CoGe₄Ni₂Ti (Pm)
functional: WC
density of states within about 0.2 eV of the Fermi energy: 0.661 states/eV per atom

Co₃GeSi₂Ti₃ (P6̄)
functional: PW91
density of states within about 0.2 eV of the Fermi energy: 0.810 states/eV per atom
degree of spin polarisation around EF: 4.82 %
maximum local spin moment: 0.131 Bohr magnetons

FeRuSi₂Y₂ (P4̄m2)
functional: WC
density of states within about 0.2 eV of the Fermi energy: 0.813 states/eV per atom

C₃GeSi₃Sn (R3m)
functional: DFT (PBEsol)
density of states within about 0.2 eV of the Fermi energy: 0.139 states/eV per atom

Sc2PdIn (F-43m)
functional: DFT (PBEsol)
remark: doubtful: a missing or small moment may come from starting with too little spin, or none
density of states within about 0.2 eV of the Fermi energy: 1.671 states/eV per atom
average Fermi velocity: 0.976 10⁵ m/s

CoSiTi (P6̄2m), +0.75% uniaxial strain along [0001]
functional: DFT (PBEsol)
density of states within about 0.2 eV of the Fermi energy: 0.699 states/eV per atom
energy difference ΔE with respect to the unstrained lattice: 0.305 meV/atom
uniaxial stress (tension positive): 1.655 GPa

InSbTe₃ (Immm)
functional: DFT (PBE)
density of states within about 0.2 eV of the Fermi energy: 0.399 states/eV per atom

tungsten phosphide (WP) (P6̄m2)
functional: r2SCAN meta-GGA
density of states within about 0.2 eV of the Fermi energy: 0.352 states/eV per atom
average Fermi velocity: 7.209 10⁵ m/s